compound	symmetry	system	method	remark	result
β-ZrF4(100) plus one ZrF4 formula unit	-	ligand transfer F* + SiCl4 → Cl* + SiFCl3, which hands Cl to the added Zr atom (originally bonded to 6 F; already with 2 Cl in place of as many F), periodic surface cell, 1.54 nm² in area	RPBE//r2SCAN+rVV10	not checked against measurements	E_ads of the reactant prior to reaction (more negative = stronger binding) 0.77 eV; energy of the adsorbed products relative to the separated reactants, before desorption 1.33 eV; ΔE_rxn (separated reactants → separated products, lowest-energy surface configuration found) -0.15 eV
aqueous reaction H3PO4 + H8O7Si5 (SMILES O[Si]12O[SiH2]O[SiH](O[SiH2]O1)O[SiH2]O2) → H2O + H9O10PSi5 (SMILES O=P(O)(O)O[Si]12O[SiH2]O[SiH](O[SiH2]O1)O[SiH2]O2)	-	undissociated solutes at 1 mol L⁻¹ in pure water, no explicit solvent molecules	DLPNO-CCSD(T)/CBS//B3LYP-D4 plus ωB97M-V/SMD solvation	checked against only a few measurements	ΔG_rxn at 25 °C 14.9 kJ mol⁻¹
alpha-cristobalite SiO2 (101) surface carrying 4.9 × 10¹⁴ single silanols/cm²	-	band of the O-C stretch of CH3 bonded to O (mixed with the Hf-O stretch of O bonded to C and Hf; the highest in wavenumber of 3 such; one mode per cell) at the reacting site before the step O-Hf(OMe)3* + H2O → O-Hf(OH)(OMe)2* + MeOH (earlier: Hf(OMe)4 monomer binds at O-H and loses OMe as MeOH), computational cell 1.6 nm² in area	rev-vdW-DF2	not checked against measurements	IR intensity per cell from the dynamic dipole normal to the surface 150 km/mol
indium phosphide	-	magnesium on the indium site adjacent to nitrogen on the phosphorus site, -1 charge state, C_3v configuration	PBEsol at r2SCAN's lattice	-	d(Mg–N) at the defect (64-atom host supercell, 1 k-point) 2.135 Å
surface-hydroxylated (0001) α-Al2O3 (areal density of bridging OH = 15.3 nm⁻²)	-	C atom (in C5H5Co; bonded to H, 2 C and Co; one of 5 alike) of the adsorbed product of the step O-H* + CoCp2 → O-Co(C5H5)* + CpH, coverage 0.73 × 10¹⁴ cm⁻²	r2SCAN on r2SCAN+rVV10 geometries	the program warned about the relaxation's electronic state; the product may have lower forms	Bader effective charge of carbon in the ground state -0.14 e; atoms-in-molecules (AIM) charge on C with the core vacancy present and its charge counted -1.24 e; ΔN_Bader of the adsorbate (core-hole state minus ground state, overestimates charge transfer) 0.18; spread of initial-state C 1s binding-energy shifts over like sites (maximum minus minimum) 0.07 eV
one additional C atom incorporated in an amorphous W2C matrix	-	in one cell, at the highest saddle of the easiest endless path, with nearby atoms W 1.92, W 1.92, W 2.07, W 2.13 Å away	r2SCAN meta-GGA	a learned potential made the glass; no mode is imaginary here, as the unstable one also moves the host	frequency of the lowest of three localized C vibrations with the host held fixed 48 cm-1; frequency of the second-lowest of the three carbon vibrational modes with the host held fixed 633 cm-1; C vibrational frequency (frozen host, highest of three modes) 977 cm-1
gas-phase protolysis ScCp2Cl + HCl → ScCpCl2 + CpH	-	-	transition-state theory with Eckart tunneling on PW6B95-D3(BJ)//ωB97X-D3(BJ)	the same calculation in ωB97M-V missed its lab check on rates	log10 k at 100 °C (high-pressure limit, k in cm³ molecule⁻¹ s⁻¹) -15.1; log10 k at 200 °C (high-pressure limit, k in cm³ molecule⁻¹ s⁻¹) -14.8; log10 k at 300 °C (high-pressure limit, k in cm³ molecule⁻¹ s⁻¹) -14.6; log10 k at 400 °C (high-pressure limit, k in cm³ molecule⁻¹ s⁻¹) -14.4
otherwise clean (10-10)-oriented GaN surface	-	reaction Cl* + H* → HCl(g) (recombinative desorption) at two top atoms that face each other across a trough (Ga-Cl and N-H), slab model with a 1.32 nm² lateral cell	RPBE//r2SCAN+rVV10	not checked against measurements	ΔE_rxn (separated products) 2.23 eV
SiO2 glass with six Si atoms per OH group (represented by Si36O75H6)	-	reaction Si-OH + CH3OH → Si-OCH3 + H2O of one molecule with one Si-OH bond, at one 1.61 Å bond in a linkage with Si–O–H angle 120°, chosen for a low saddle-point energy, nearest neighbours 4 O for the attacked Si and 1 H plus 1 Si for the leaving O	r2SCAN+rVV10	not checked against measurements; the glass is a bond-switching model	pre-reaction complex (PRC) formation energy from the free gas molecule and the empty glass host -0.49 eV
NiCp adsorbed on Si-terminated NiSi2(111) precovered with 15.6 Ni per nm²	-	slab area 1.15 × 10⁻¹⁴ cm² per cell	rev-vdW-DF2	this method missed its lab check on clean surfaces	formation energy relative to Ni(s), CH4(g) and H2(g) 4.69 eV
beta-gallium oxide	C2/m, No. 12	iron on the gallium site, charge -1, spin 2, on the Ga site with 6 O at a mean 2.00 Å, about Cs symmetry, nucleus: Ga with 4 O at 1.81 to 1.87 Å, 3.34 Å from the atom with the most spin, mean of 2 alike	r2SCAN on HSE06 geometries	the isotropic part lacks core polarization; in a test radical the isotropic part was over 25% off the all-electron value	isotropic hyperfine parameter a(⁶⁹Ga) 10.2 MHz; Ga-69 dipolar hyperfine constant A_dip (A∥ = A_iso + 2A_dip) 0.63 MHz
Ti2AlC	P6_3/mmc, No. 194	fluorine interstitial migration, in the (001) plane, along the fastest direction, HF and H2 at 1 bar each, hypothetical dilute solid solution with no compound phases	r2SCAN+rVV10 + harmonic transition-state theory on rescaled r2SCAN geometries and vibrations	not checked against measurements; one saddle of the network is mostly a move of host atoms, with an assumed prefactor; beyond the dilute limit, so only a formal value	log₁₀ of the permeability Φ (atoms m⁻¹ s⁻¹) at 100 °C 12.0; log₁₀ of the permeability Φ (atoms m⁻¹ s⁻¹) at 400 °C 14.6; log₁₀ of the permeability Φ (atoms m⁻¹ s⁻¹) at 800 °C 16.0
Ru(CO)4 adsorbed on the Ru(0001) surface precovered with 5.0 × 10^14 O atoms/cm²	-	slab area 1.59 × 10⁻¹⁴ cm² per cell	optB88-vdW//rev-vdW-DF2	the same calculation in rev-vdW-DF2 missed its lab check on clean surfaces; a ligand is bound by another atom than usual	adsorption energy (negative values indicate binding) -3.29 eV
gas-phase dissociative ionization e⁻ + IrCp(vtms)(CO) → IrCp(CO)⁺ + SiMe3(vinyl) + 2 e⁻	-	vtms: vinyltrimethylsilane	PBE0-D3(BJ)//ωB97X-D3(BJ)	not checked against measurements	thermochemical onset at 0 K 9.74 eV
rutile titanium dioxide	P4_2/mnm, No. 136	indium on the titanium site	DD-RSH-CAM	-	indium displacement from the lattice site in the +1 charge state 0.14 Å
oxygen interstitial near the heterointerface of an amorphous Al2O3 film on amorphous SiO2	-	in a-Al2O3, 0.5 Å from interface 2, nearest neighbours 1 O + 1 Si (q = +1) and 1 Al + 1 Si (q = -2)	HSE06 hybrid DFT	one site in one model; the defect moves or rebonds away from this site; this method missed its lab check	-1/-2 trap level above the valence band edge of amorphous SiO2 2.61 eV; energy from the -1/-2 transition level up to the amorphous SiO2 CBM 4.87 eV
La-doped polar orthorhombic ZrO2 (Pca2₁) with La on 6.25% of cation sites and charge-compensating vacancies on 1.56% of O sites	-	(001) film, -2% biaxial strain, Zr30La2O63 SQS cell, homogeneous polarization switching via the tetragonal phase	HSE06 on r2SCAN+rVV10 geometries	not checked against measurements; the tetragonal structure is distorted; the reversed state isn't stable	barrier height to the tetragonal (t) phase 29.9 meV per formula unit
reconstructed, unterminated β-Si3N4(0001) slab	-	one impact of a neutral 15 eV Ar atom, along the surface normal, targeted 0.1 Å off the highest Si atom, path 0.10 Å from Si (0.6 Å below the top) and 1.66 Å from N (at the top), 0 K slab	r2SCAN molecular dynamics	not checked against measurements; one trajectory, not a mean	KE of reflected Ar 2.28 eV; fraction of incident energy retained by the reflected Ar 15.2 %; off-normal exit angle of the reflected Ar projectile 15 deg; lab-frame scattering angle of reflected Ar w.r.t. its incident direction 165 deg
amorphous InGaZnO4 with 6.9 OH per nm²	-	band of the bend of OH bonded to Ga and In (the 3rd highest in wavenumber of 4 such; one mode per cell) at the reacting site before the step O-SiH2(NEt2)* + H2O → O-SiH2(OH)* + HNEt2 (earlier: SiH2(NEt2)2 binds at O-H and loses NEt2 as HNEt2), 1.2 nm² cell	rev-vdW-DF2	such values missed their lab check in r2SCAN+rVV10; one small patch, and a learned potential made the glass	ν̃_harm 795 cm-1
amorphous In-Zn oxide (In:Zn = 1:3)	-	O atom (bonded to 4 Zn; 2.73 Å from the defect) at an O vacancy with one H 3.0 Å away (charge -1; as H on metal; the missing O was bonded to 1 In and 3 Zn; the metals nearest to the vacant site are Zn at 1.4 Å, Zn at 1.5 Å, In at 2.1 Å, Zn at 2.5 Å and Zn at 3.2 Å)	r2SCAN meta-GGA	not checked against measurements; a learned potential made the glass; it may ionize in a larger cell; metals trap two of the electrons, and in HSE06 such forms are almost never as stable as charge +1; without the cell's charged background, about 0.2 eV higher per unit of positive charge; with the core hole its sign may differ	initial-state O 1s core-level shift (CLS) from the mean O binding energy in the defect-free film -0.12 eV; O 1s binding energy shift without final-state effects, relative to the same atom in the absence of the defect 0.09 eV
inward migration of P at the mixed Mo/Si-terminated (110) surface of tetragonal MoSi2	-	phosphorus at 1.9 atoms/nm², surface-to-subsurface, from the lowest-energy surface site to the lowest-energy site 2.15–4.3 Å deep	RPBE + harmonic transition-state theory on rescaled rev-vdW-DF2 geometries and vibrations	not checked against measurements; a lower route may have been missed; the saddle leads to a state with a displaced host atom	log₁₀ rate constant (s⁻¹) at 200 °C -60.9; log₁₀ rate constant (s⁻¹) at 300 °C -48.1; log₁₀ rate constant (s⁻¹) at 400 °C -39.1
carbon	Fd-3m, No. 227	substitutional sulfur adjacent to substitutional sulfur, charge -2, atom: S with 5 C at 1.79 to 1.94 Å and 1 S at 2.34 Å, part of the defect	HSE06 ΔSCF on r2SCAN geometries	such values missed their lab check, which had only other elements; one k-point can split like atoms by about 0.3 eV	S 2p BE shift referenced to the sulfur-on-carbon defect with charge +2 -6.93 eV
magnesium oxide	-	aluminum on the magnesium site adjacent to boron on the magnesium site, charge +1, spin 1/2, about Cs symmetry, nucleus: O with 5 Mg at 1.96 to 2.05 Å, 2.76 Å from the atom with the most spin	HSE06 hybrid DFT	-	¹⁷O HFC principal value A_ii (lowest in magnitude) -36.9 MHz; ¹⁷O principal hyperfine coupling constant (middle by magnitude) -36.9 MHz; principal component of A(¹⁷O) with the largest absolute value -50.5 MHz; core contribution to the ¹⁷O Fermi contact term 2.86 MHz
dinickel silicide	Pnma, No. 62	vacancy-assisted cadmium migration, Ni-site species + V_Ni pair, cell setting b < a < c, chemical-potential range cut off by elemental precipitation or spontaneous vacancies, stability against other compounds not imposed	optB86b-vdW on r2SCAN geometries	the same calculation in r2SCAN missed its lab check; diffusion in real samples may be far faster	activation energy for diffusion including vacancy formation in the nickel-rich limit 2.16 eV; activation energy for diffusion including vacancy formation in the silicon-rich limit 1.36 eV
the reaction Ir(MeCp)(cod)* → Ir(cyclo[C(CH2)CHCHCHCH])(cod)* + H* on Ir(111) precovered with 3.7 NH per nm²	-	1.61 nm² cell, cod: 1,5-cyclooctadiene	harmonic transition-state theory on optB88-vdW//rev-vdW-DF2	the same calculation in rev-vdW-DF2 missed its lab check on clean surfaces' barriers; the layer has a lower arrangement that the search missed; the search may have missed a lower arrangement of the layer; any barrier to entering the layer is left out; may be too fast, as any rise to the separated fragments isn't counted	log10 of the reactive sticking coefficient at 300 °C, neglecting site blocking by the layer -5.0
perovskite CaTiO3 with 2 Gd for Ca and 1 Ca vacancy in 8 formula units	-	lowest arrangement found, stress-free, space group Pm, pseudocubic axes a ≤ b ≤ c, single domain at 0 K and fixed strain	DFT-LDA	the same calculation in r2SCAN+rVV10 missed its lab check; the perovskite cell's tilts and polarity may come from its cation order; the cell is polar, so this may be a frozen ferroelectric's response; r2SCAN+rVV10 overestimates undoped CaTiO3's permittivity	a-axis large-signal dielectric constant κ for a ±1 MV/cm field swing 81.9; induced polarization P_ind (1 MV/cm, E ∥ a) 7.16 μC/cm2; a-axis stored energy density U at 1 MV/cm 3.51 J/cm³
Cl migration along the Ti-terminated Ir(111)/TiN(111) coincidence interface	-	16:13 coincidence cell, rotation angle 13.9°, TiN strained by 0.8% and 0.8%	r2SCAN meta-GGA	this method missed its lab check; an idealized interface	diffusion barrier of the Cl_IrV_Ir pair along [-101] 3.83 eV; diffusion barrier of the Cl_IrV_Ir pair along [1-21] 3.83 eV; chlorine interstitial or interstitialcy migration barrier in the [-101] direction 2.01 eV; chlorine interstitial or interstitialcy migration barrier in the [1-21] direction 2.01 eV
a-In–Ga–Zn–O with cation ratio In:Ga:Zn = 2:1:1	-	H on metal at an O vacancy holding two H (charge +2)	HSE06 on r2SCAN geometries	such values missed their lab check, which had only other elements; a learned potential made the glass; some sites include a lasting rearrangement of the glass	absolute ²H quadrupole coupling constant C_Q, averaged over 8 sites 0.050 MHz; unsigned quadrupolar coupling C_Q of the ²H nucleus, lowest value among 8 sites 0.028 MHz; ²H quadrupole coupling e²qQ/h (C_Q), largest magnitude among 8 sites 0.087 MHz; 1σ variation over 8 sites in the unsigned ²H NMR quadrupolar coupling C_Q 0.025 MHz
reaction Al(CH3)(Cp)* → Al(CH3)* + (Cp)* on Al-terminated D023-ZrAl3(110)	-	-	rev-vdW-DF2	this method puts whole depositions too far uphill	reaction energy relative to isolated adsorbed species, without coadsorbate interactions -0.25 eV
the reaction SiHCl3* → SiHCl2* + Cl* on Si-terminated CoSi2(111) precovered with 3.6 CO per nm²	-	1.12 nm² cell	rev-vdW-DF2	-	transition-state Cl–Si bond length for the bond being broken 2.76 Å; modulus of the imaginary harmonic frequency of the transition structure on a rigid slab 86 cm-1; net Bader charge on the adsorbate in the activated complex -0.61 e; ΔZPE‡ (forward) -0.11 eV
the second intermediate in the aqueous cleavage of the Si-O bond of SiF3-OSi(OH)3 (a cluster model of SiO2) by HF2⁻	-	6 further explicit waters, etchant at 1 mol/L, associative path; at this point: adduct	ωB97M-V/SMD//B3LYP-D4	-	Wiberg bond index of the Si–O bond to the leaving group 0.57; charge of the central Si in Knizia's intrinsic atomic orbital scheme 1.98 e; IAO charge on the leaving O -1.04 e
one additional Ge atom in an amorphous SiO2 network carrying one OH group per six Si atoms	-	charge state 0, averaged over the lowest-energy site in each cell	PBEsol on r2SCAN geometries	not checked against measurements; the glass is a bond-switching model	solution energy referenced to bulk Ge 1.30 eV; solution energy referenced to the isolated Ge atom -2.85 eV